Simulation summary

Formula, Space group, System, Functional, Remark, Result
HfPbGe2O8, Pmmm, using the HfSnGe2O8 cell parameters, AM05, -, calculated minimum direct band gap 0.885 eV
BaSrCa2Si2, Pmn2_1, -, HSE06, -, min. optical phonon freq. at Γ (imag. as negative) 60.28 1/cm
Sc4Se3STe2, C2, -, HSE03+SOC, -, calculated energy gap 1.2 eV
Rb3AgI2, Immm, -, LDA, -, volume 44 Å³ per atom
GaAl4P5, I-4, -1.6% biaxial strain in the (001) plane, PET-OMAD-S+D3(BJ) (machine-learned potential), -, average lattice thermal conductivity at 300 K 33.85 W/mK; lattice thermal conductivity κ⊥ (normal to c) at 300 K 34.22 W/mK; phonon thermal conductivity along the c-axis at 300 K 33.12 W/mK; average lattice thermal conductivity of the isotopically pure crystal at 300 K 34.39 W/mK
PtAg3, Pm-3m, +2% biaxial strain in the (111) plane, HSE06, -, volume 17 Å³ per atom
Pb2Mg2S3Se, R-3m, on the lattice of Pb2Cd2S3Se, PET-OMAD-S (machine-learned potential), -, min. optical phonon freq. at Γ (imag. as negative) 43.52 1/cm
CdZn4Te5, R3m, -, vdW-DF-cx, -, calculated energy gap 0.9 eV
Na2LiTaS4, P-42m, -, HSE06, -, volume 36 Å³ per atom
Ti2CoIr3, R-3m, -, MS-PBEl, -, D(E) averaged from about 0.2 eV below to about 0.2 eV above EF 1.244 states/eV per atom
Rb2ZrCl2Br4, C2/m, uniaxial strain ε = -1% along [010], HSE06, -, calculated energy gap 4.0 eV
Ca2O2BrCl, C2/m, -, optB88-vdW, -, directionally averaged hole effective mass (harmonic mean) 2.631 m₀
NaIn3P2S2, P-4m2, -, PBEsol, doubtful, mean electronic dielectric constant ε∞ 7.168; static refractive index n(0) averaged over directions 2.677
BaAg3Ga, I4mm, -, PET-OMAD-S (machine-learned potential), -, G_VRH 14.55 GPa; isotropic Young's modulus in the Voigt–Reuss–Hill (VRH) scheme 40.17 GPa; elastic modulus C11 85.73 GPa; elastic modulus C12 27.87 GPa; elastic modulus C13 51.55 GPa; elastic modulus C33 74.30 GPa
Ba2Sr2AsSbI2, P2/m, -, r2SCAN, -, enthalpy of formation -1.7 eV per atom
Fe6ZnGe, P4/mmm, +0.8% biaxial strain in the (001) plane, PBEsol+SOC, -, D(E) averaged from about 0.2 eV below to about 0.2 eV above EF 0.517 states/eV per atom; largest atomic spin magnetic moment 2.451 μB; maximum absolute local orbital moment 0.063 μB